Computed values

rutile SnO2 in P42/mnm, W on Sn's site, charge +1, spin 1/2, about D2h symmetry, nucleus: O with 3 Sn at 2.06 to 2.08 Å, 3.8 Å from the atom with the most spin, mean of 4 alike by HSE06 (remark: sensitive to the k-mesh) => oxygen-17 hyperfine interaction tensor eigenvalue closest to zero -6.11 MHz, ¹⁷O HFC principal value Aii (second largest in magnitude) -6.41 MHz, ¹⁷O HFC principal value Aii (greatest in magnitude) -9.89 MHz, core correction A1c to the ¹⁷O Fermi-contact hyperfine coupling 0.86 MHz
AlH3(N(CH3)3) adsorbed on Ir(111) precovered with 2.5 Me-amd per nm², 1.61 nm² cell, Me-amd: N,N'-dimethylacetamidinate by r2SCAN+rVV10//rev-vdW-DF2 (remark: the same calculation in rev-vdW-DF2 missed its lab check on clean surfaces; it may split as it lands) => adsorption energy E_ads (negative = bound) -4.20 eV
wurtzite ZnO (0001) slab model (space group P63mc, 7 cation layers, no substrate), 2×2 cell, with 2 × (OH⁻ added on the positive face and H⁺ added on the negative face), doped with 2 N for O and 1 O vacancy per 36 Å² cell, dopants in the outermost cation layer at the polarization's negative face by r2SCAN+rVV10 (remark: not checked against measurements; sensitive to the arrangement of H; the k-mesh can miss a band edge) => ionisation potential at the positive polar surface 3.71 eV, ionisation energy I of the surface with negative bound charge 4.52 eV, electron affinity χ of the positively poled surface 3.25 eV, electron affinity (EA) on the face with negative polarisation charge 4.07 eV, theoretical bandgap (counting any surface states) 0.46 eV
dissociation of adsorbed AlH(CH3)2 into Al(CH3)2* and H* on Al-terminated Ni2Al3(10-11) by rev-vdW-DF2 (remark: this method puts whole depositions too far uphill) => energy change of the surface reaction, each species adsorbed on its own 0.05 eV
SiO2 on Si0.75Ge0.25(110) pseudomorphic to Si, Si dangling bond (backed by three Si, a centre of the Pb family) near the interface, 0.9 Å into the Si0.75Ge0.25 from interface 1, total charge 0, reaction: Si• + H2S → Si-SH + H by r2SCAN + transition-state theory with a kT/h prefactor (remark: one path at one site in one model; the bonds that change differ from those named; the released atom ends up bonded, not free; the products have a lower arrangement; not checked against measurements) => log10 kr (s⁻¹, ZPE-corrected, T = 125 °C) 7.7, log10 kr (s⁻¹, ZPE-corrected, T = 400 °C) 10.1
the reaction H2O2* → OOH* + H* on Rh(111) precovered with 1.9 (Cp) per nm², 1.57 nm² cell by rev-vdW-DF2 (remark: this method missed its lab check on clean surfaces' barriers; a reactant or product has no intact minimum; further bonds break past the saddle) => activation barrier relative to the adsorbed reactant 0.54 eV
amorphous ternary oxide containing indium and gallium in a mole ratio of 1 to 5, O atom (neighbours Ga at 1.92 Å (which has 3 O), In at 2.13 Å (6 O); H at 0.982 Å; 0.98 Å from the defect) at an O vacancy with one H 3.1 Å away (charge 0; as a hydroxyl; the missing O was bonded to 1 In and 2 Ga; the metals nearest to the vacant site are Ga at 1.5 Å, Ga at 1.5 Å, Ga at 3.0 Å, In at 3.0 Å and In at 3.4 Å) by LAK on r2SCAN geometries (remark: not checked against measurements; a learned potential made the glass; this form is never the stable one in HSE06) => ¹⁷O isotropic hyperfine coupling constant -52.5 MHz, ¹⁷O HFC tensor principal value of least magnitude -38.8 MHz, intermediate-magnitude principal component of the oxygen-17 hyperfine interaction -39.2 MHz, largest-magnitude principal component of the oxygen-17 hyperfine interaction -79.7 MHz
amorphous ternary oxide containing gallium and zinc in a mole ratio of 1 to 5, O atom (neighbours Ga at 1.89 Å (which has 4 O), Zn at 1.92 Å (3 O), Zn at 2.15 Å (4 O), Zn at 2.25 Å (5 O)), pristine, quenched model 3, 1 eV broadening, energies calibrated against the measured ZnO peak by LAK with a full core hole on r2SCAN geometries (remark: such values missed their lab check; a learned potential made the glass) => E_onset (O K-edge, σ = 0.25 Mb) 532.09 eV, center of mass of the O K-edge XAS spectrum between 528 and 548 eV 538.16 eV, position of the only O K-edge absorption peak 533.9 eV
HfO2 in Pca21, Al on Hf's site next to Ti on Hf's site, charge 0, spin 1/2, about C1 symmetry, nucleus: Ti with 7 O at 1.84 to 2.70 Å, part of the defect, 2.7 Å from the atom with the most spin by HSE06 (remark: transition-metal guests' couplings missed their lab check; a lower, rearranged state exists; the electron may be partly the host's own) => ⁴⁷Ti hyperfine matrix eigenvalue with the smallest absolute value 0.87 MHz, intermediate-magnitude principal value of the ⁴⁷Ti hyperfine tensor 1.11 MHz, principal value of A(⁴⁷Ti) with the largest magnitude 1.12 MHz, core-polarization contribution to the ⁴⁷Ti isotropic hyperfine coupling -0.32 MHz
amorphous ternary oxide containing gallium and zinc in a mole ratio of 1 to 1, Zn atom (bonded to 3 O and 1 H; to 4 O without the defect; 1.81 Å from the defect) at an O vacancy holding two H (charge 0; as two H on metals; the missing O was bonded to 2 Ga and 1 Zn; nearest metals Ga at 1.8 Å, Ga at 2.1 Å, Zn at 2.1 Å, Ga at 3.5 Å and Zn at 3.7 Å) by r2SCAN (remark: not checked against measurements; a learned potential made the glass; with the core hole its sign may differ) => initial-state zinc 1s core-electron binding energy minus its mean value in the film without defects 0.77 eV, initial-state Zn 1s core-level binding energy shift relative to the same atom in the defect-free structure 0.81 eV
CH3-precovered (7.1 nm⁻²), Al-terminated Al3Ti(110) with adsorbed Ti(CH3)Cl3, in-plane cell area 1.4 nm² by r2SCAN+rVV10//rev-vdW-DF2 (remark: the same calculation in rev-vdW-DF2 missed its lab check on clean surfaces; an adsorbed state may be short-lived; the layer has a lower arrangement that the search missed; the search may have missed a lower arrangement of the layer; the layer is metastable) => adsorption energy E_ads (negative = bound) -0.38 eV
amorphous ternary oxide containing indium and zinc in a mole ratio of 2 to 1, In atom (bonded to 4 O and 1 H; to 4 O without the defect; 2.07 Å from the defect) at an O vacancy holding one H (charge -1; as H on metal; the missing O was bonded to 3 In; nearest metals In at 1.7 Å, In at 2.3 Å, In at 2.5 Å, In at 3.0 Å and In at 3.0 Å) by r2SCAN (remark: such values missed their lab check, which had only other elements; a learned potential made the glass; the structure isn't a minimum in HSE06; it may ionize in a larger cell; metals trap two of the electrons, and in HSE06 such forms are almost never as stable as charge +1) => ¹¹⁵In nuclear quadrupole coupling constant (C_Q) 252 MHz, ηQ 0.74
amorphous In-Ga oxide (In:Ga = 1:1), O atom (neighbours Ga at 1.79 Å (which has 4 O), Ga at 1.89 Å (3 O), Ga at 2.00 Å (5 O); 2.77 Å from the defect) at an O vacancy with one H 3.0 Å away (charge +1; as H on metal; the missing O was bonded to 2 In and 2 Ga; the metals nearest to the vacant site are In at 2.2 Å, Ga at 2.4 Å, Ga at 2.4 Å, In at 2.8 Å and Ga at 3.4 Å) by r2SCAN (remark: such values missed their lab check; a learned potential made the glass) => C_Q(¹⁷O) 6.05 MHz, ηQ 0.63
indium phosphide in F-43m, substitutional Cu on the In site at the In core of a Lomer dislocation, Burgers vector 1/2⟨110⟩, line along ⟨110⟩, glide plane (001), core structure: 5/7 ring, one defect per 16.7 Å of line by HSE06 on r2SCAN geometries (remark: not checked against measurements; the crystal between the cell's cores is strongly sheared) => ground-state charge of the core-segregated defect with EF at the middle of the band gap 1 e, stable q (bulk site, EF − EV = Eg/2) -2 e, ε(0/-1) − E_VBM in the bulk 0.21 eV, ε(-1/-2) − E_VBM in the bulk 0.65 eV
reaction Mo((CH3)3CN)2(N(CH3)2)2(g) + 12 HCOOH(g) → Mo(s) + 2 CH3C(CH2)CH3(g) + 8 CO2(g) + 8 CO(g) + 13 H2(g) + 4 NH3(g) by optB88-vdW//rev-vdW-DF2 (remark: this method missed its lab check, putting depositions too far uphill) => electronic energy of reaction 9.57 eV, reaction Gibbs energy at 200 °C with all gaseous species at partial pressures of 1 bar -7.43 eV, reaction Gibbs energy at 300 °C with all gaseous species at partial pressures of 1 bar -10.31 eV, reaction Gibbs energy at 400 °C with all gaseous species at partial pressures of 1 bar -13.22 eV
monoclinic zirconia in P2_1/c, Rh atom occupying a Zr lattice site, charge -2, spin 1/2, about C1 symmetry, nucleus: O with 3 Zr at 2.11 to 2.23 Å and 1 Rh at 2.19 Å, 2.19 Å from the atom with the most spin by DD-PBE0 on HSE06 geometries (remark: this charge is never the stable one) => a_iso(¹⁷O) -21.2 MHz, anisotropic part b of the ¹⁷O hyperfine interaction (A∥ = a_iso + 2b) -2.36 MHz, nuclear quadrupole coupling constant of ¹⁷O -2.43 MHz, local spin population from Voronoi analysis 0.015 electrons
W(110) substrate under thermal ALD cycles of tungstenocene dihydride followed by CH3OH, doses: 10 Pa for 2 s then 100 Pa for 10 s, with 5 s purges by a mean-field microkinetic model on rev-vdW-DF2 (worse than guessing on published processes) (remark: this model missed its lab check; the precursor already loosens a ligand as it lands; the model has no sink for the precursor's carbon, so any that stays limits growth; no growth of W, with solid C favoured; that may be false, as this functional puts deposition too far uphill) => net per-cycle W growth at 100 °C 0.00 atoms/nm², net per-cycle W growth at 200 °C 0.00 atoms/nm², net per-cycle W growth at 300 °C 0.00 atoms/nm², net per-cycle W growth at 400 °C 0.00 atoms/nm²
the reaction Ru(CH3)Cp(CO)2* → Ru(cyclo[CCHCHCHCH])(CH3)(CO)2* + H* on Ru(0001) precovered with 7.5 CO per nm², 1.59 nm² cell by RPBE//rev-vdW-DF2 => ETS relative to the gas-phase reactant 2.31 eV, ΔETS relative to the clean surface (gas-phase reference for both) 2.36 eV
Si0.5Ge0.5(100) with Si–OH and Ge–H on each dimer, the two orientations alternating along the row, recoil ejection of Si(OH) from the surface, kick along the outward normal to the group Si(OH) as a whole, which has 2 Si-Ge and 1 Si-Si bonds to the surface and whose Si lies 2.13 Å below the highest atom, 1.22 nm² cell at 0 K by r2SCAN+rVV10 on r2SCAN geometries (remark: not checked against measurements) => energy cost of removing a neutral Si(OH) group with both fragment and surface held rigid 6.13 eV
clean Ge(111)-2×2 with adatoms, reaction Sb(CH3)3(g) → Sb(CH3)2* + CH3* (dissociative adsorption; Sb(CH3)2 goes to the Ge adatom and CH3 to the Ge rest atom) at an adatom and the nearest rest atom (bare Ge and bare Ge), 1.66 nm² cell by RPBE//r2SCAN+rVV10 (remark: not checked against measurements) => adsorption energy of the reactant before it reacts (negative values mean binding) 0.19 eV, reaction energy with the separated reactants as the zero of energy, to the product -0.73 eV
amorphous In-Zn oxide (In:Zn = 1:5), O atom (of a hydroxyl; neighbours Zn at 2.01 Å (which has 4 O), Zn at 2.09 Å (4 O), In at 2.24 Å (5 O); H at 0.988 Å; 0.99 Å from the defect) at two interstitial H from a split H2 (charge 0; as one H on metal and a hydroxyl; the metals nearest to either H are Zn at 1.6 Å, Zn at 2.4 Å, Zn at 2.5 Å, In at 2.6 Å and In at 2.7 Å) by r2SCAN ΔSCF (remark: a learned potential made the glass; includes a lasting rearrangement of the glass) => O 1s core-level shift (CLS) from the mean O binding energy in the pristine film 1.44 eV
scandium trialuminide in Pm-3m, L1₂, sheared along [-1-12] on (111), normal and other shear stresses relaxed by r2SCAN (remark: past the first instability in r2SCAN) => τ_true(γ = 21%) 11.3 GPa, τ_true(γ = 24.5%) 12.1 GPa, τ_true(γ = 28%) 12.6 GPa, τ_true(γ = 31.5%) 12.8 GPa, τ_true(γ = 35%) 12.4 GPa
CdI2-type hafnium disulfide, Er atom occupying a Hf lattice site by DD-RSH-CAM (remark: this method missed its lab check) => highest stable charge state 0.00 e, lowest value of q among the stable charge states -1 e
SiH3N(CH3)2* dissociation to SiH2N(CH3)2* + H* on the (10-12) face of Si-terminated NbSi2 carrying 3.9 CH3O per nm², in-plane cell area 1.53 nm² by rev-vdW-DF2 (remark: the layer rearranges into a higher form than its reference, and a lower one may exist) => Si-H separation at the saddle point for the dissociating bond 1.99 Å, magnitude of the TS imaginary frequency with the slab atoms held fixed 239 cm-1, net atomic Bader charges summed over the adsorbate in the transition state -0.75 e, ZPE(TS) − ZPE(reactant state) -0.05 eV